DFT results

Within r²SCAN+U shifted to the HSE06 gap, orthorhombic GaMn2YSr2O7 in No. 46 is found to have a refractive index at 589 nm for light polarized along a of 2.01, a refractive index at 589 nm for light polarized along b of 1.96 and a refractive index along the c axis at 589 nm of 1.95. Within r²SCAN+rVV10 shifted to the HSE06 gap, orthorhombic AuK2Sb in No. 63 is found to have a refractive index at 589 nm for light polarized along a of 2.71, a refractive index at 589 nm for light polarized along b of 4.25 and a refractive index along the c axis at 589 nm of 3.79. Within r²SCAN+rVV10 shifted to the HSE06 gap, monoclinic Dy2KCl7 in No. 14 is found to have a refractive index at 589 nm approximately along c* of 1.78, a refractive index at 589 nm for light polarized along b of 1.81 and a refractive index n at 5° from [100] (λ = 589 nm) of 1.81. TlCu(SeO4)(OH) in P21/m was studied in r²SCAN shifted to the HSE06 gap, where its refractive index n at 28° from [100] (λ = 589 nm) equals 1.84, its n(589 nm) at 33° from c equals 1.88 and its refractive index at 589 nm for light polarized along b equals 1.92. Within r²SCAN+rVV10 shifted to the HSE06 gap, rhombohedral Ag3K3P2 in No. 166 is found to have a refractive index at 589 nm (E ⊥ c) of 3.63 and a refractive index along the c axis at 589 nm of 2.96. Within r²SCAN shifted to the HSE06 gap, monoclinic YbCd4O10B3 in No. 8 is found to have a n(589 nm) at 12° from c of 1.77, a refractive index at 589 nm for light polarized along b of 1.78 and a refractive index n at 22° from [100] (λ = 589 nm) of 1.81. Within r²SCAN shifted to the HSE06 gap, KNaNpO3 in P21/m is found to have a refractive index n at 33° from [100] (λ = 589 nm) of 1.77, a n(589 nm) at 31° from c of 1.94 and a refractive index at 589 nm for light polarized along b of 1.99. monoclinic Pd3ZnNa4O8 in No. 12 was studied in r²SCAN shifted to the HSE06 gap, where its n(589 nm) at 21° from c equals 2.37, its refractive index at 589 nm for light polarized along b equals 2.70 and its refractive index n at 53° from [100] (λ = 589 nm) equals 3.39. Within r²SCAN shifted to the HSE06 gap, CaAl2S4 in Pnma is found to have a refractive index at 589 nm for light polarized along a of 2.22, a refractive index at 589 nm for light polarized along b of 2.25 and a refractive index along the c axis at 589 nm of 2.28. Within r²SCAN+rVV10 shifted to the HSE06 gap, tetragonal InMg2NaSe4 in No. 121 is found to have a refractive index at 589 nm (E ⊥ c) of 2.28 and a refractive index along the c axis at 589 nm of 2.30. tetragonal VPbO3 was studied in r²SCAN+U shifted to the HSE06 gap, where its refractive index at 589 nm (E ⊥ c) equals 2.26 and its refractive index along the c axis at 589 nm equals 2.41. Within r²SCAN+rVV10 shifted to the HSE06 gap, tetragonal Ag2N4H12SO4 in No. 114 is found to have a refractive index at 589 nm (E ⊥ c) of 1.67 and a refractive index along the c axis at 589 nm of 1.79. Experimentally, it has a refractive index of 1.6104 (single crystal, in the basal plane, 293 K) and a refractive index of 1.6899 (single crystal, along c, 293 K). triclinic Mn2C3O9 in No. 2 was studied in r²SCAN+U shifted to the HSE06 gap, where its n(589 nm) at 28° from c equals 1.73, its RI (λ = 589 nm, close to the ac-plane normal) equals 1.82 and its refractive index n at 32° from [100] (λ = 589 nm) equals 2.22. rhombohedral ZrZnO3 in No. 167 was studied in r²SCAN shifted to the HSE06 gap, where its refractive index at 589 nm (E ⊥ c) equals 2.09 and its refractive index along the c axis at 589 nm equals 2.05. monoclinic UMg2Na3S6 in No. 12 was studied in r²SCAN shifted to the HSE06 gap, where its n(589 nm, E ⊥ ab) equals 2.20, its refractive index at 589 nm for light polarized along b equals 2.32 and its refractive index at 589 nm for light polarized along a equals 2.33. monoclinic Hf2ZnNaF11 in No. 12 was studied in r²SCAN shifted to the HSE06 gap, where its refractive index along the c axis at 589 nm equals 1.46, its refractive index at 589 nm for light polarized along b equals 1.47 and its n(589 nm) for E ⊥ bc equals 1.48. Within r²SCAN+rVV10 shifted to the HSE06 gap, tetragonal CdTl2SiSe4 in No. 121 is found to have a refractive index at 589 nm (E ⊥ c) of 3.35 and a refractive index along the c axis at 589 nm of 3.28. Within r²SCAN shifted to the HSE06 gap, tetragonal PdPr2RaO5 in No. 127 is found to have a refractive index at 589 nm (E ⊥ c) of 2.20 and a refractive index along the c axis at 589 nm of 2.27. Within r²SCAN shifted to the HSE06 gap, trigonal ZnCaSrF6 in No. 163 is found to have a refractive index at 589 nm (E ⊥ c) of 1.44 and a refractive index along the c axis at 589 nm of 1.42. trigonal Mg4ZnO6H2 in No. 164 was studied in r²SCAN+rVV10 shifted to the HSE06 gap, where its refractive index at 589 nm (E ⊥ c) equals 1.71 and its refractive index along the c axis at 589 nm equals 1.73. Within r²SCAN+rVV10 shifted to the HSE06 gap, trigonal Gd2PoS2 in No. 164 is found to have a refractive index at 589 nm (E ⊥ c) of 3.04 and a refractive index along the c axis at 589 nm of 3.01. Within r²SCAN shifted to the HSE06 gap, monoclinic Rh2PtNa2O6 in No. 12 is found to have a n(589 nm, E ⊥ ab) of 2.09, a refractive index at 589 nm for light polarized along b of 2.56 and a refractive index at 589 nm for light polarized along a of 2.56. Within r²SCAN shifted to the HSE06 gap, orthorhombic Dy2EuS4 in No. 62 is found to have a refractive index at 589 nm for light polarized along a of 2.57, a refractive index at 589 nm for light polarized along b of 2.28 and a refractive index along the c axis at 589 nm of 2.46. Within r²SCAN+U shifted to the HSE06 gap, triclinic Mn5TiP6O24 in No. 1 is found to have an index of refraction at 11° to the b-axis for a wavelength of 589 nm of 2.13, a refractive index n at 11° from [100] (λ = 589 nm) of 2.26 and a refractive index at 589 nm approximately along c* of 2.75. tetragonal Ag2KPS4 in No. 121 was studied in r²SCAN shifted to the HSE06 gap, where its refractive index at 589 nm (E ⊥ c) equals 2.46 and its refractive index along the c axis at 589 nm equals 2.31. Within r²SCAN shifted to the HSE06 gap, monoclinic Cs3VO8C in No. 8 is found to have a n(589 nm) nearly ⊥ bc of 1.70, a refractive index at 589 nm for light polarized along b of 1.71 and a n(589 nm) at 3° from c of 1.73. trigonal MgLaNaH6 in No. 143 was studied in r²SCAN shifted to the HSE06 gap, where its refractive index at 589 nm (E ⊥ c) equals 2.17 and its refractive index along the c axis at 589 nm equals 2.20. triclinic C6H5N3O4 in No. 2 was studied in r²SCAN+rVV10 shifted to the HSE06 gap, where its refractive index n at 20° from [100] (λ = 589 nm) equals 1.52, its n(589 nm) at 12° from c equals 2.14 and its index of refraction at 16° to the b-axis for a wavelength of 589 nm equals 2.40. rhombohedral ZnCaAsBr in No. 166 was studied in r²SCAN+rVV10 shifted to the HSE06 gap, where its refractive index at 589 nm (E ⊥ c) equals 2.91 and its refractive index along the c axis at 589 nm equals 2.64. monoclinic Al2Te2BrCl in No. 8 was studied in r²SCAN+rVV10 shifted to the HSE06 gap, where its refractive index n at 44° from [100] (λ = 589 nm) equals 2.16, its n(589 nm) at 46° from c equals 2.26 and its refractive index at 589 nm for light polarized along b equals 2.41. tetragonal FeCs3Br5 in No. 140 was studied in r²SCAN+U+rVV10 shifted to the HSE06 gap, where its refractive index at 589 nm (E ⊥ c) equals 1.76 and its refractive index along the c axis at 589 nm equals 1.75. triclinic U2Ca2O7 in No. 2 was studied in r²SCAN+U shifted to the HSE06 gap, where its n(589 nm) at 31° from c equals 1.97, its index of refraction at 31° to the b-axis for a wavelength of 589 nm equals 1.98 and its n(589 nm) for E ⊥ bc equals 2.11.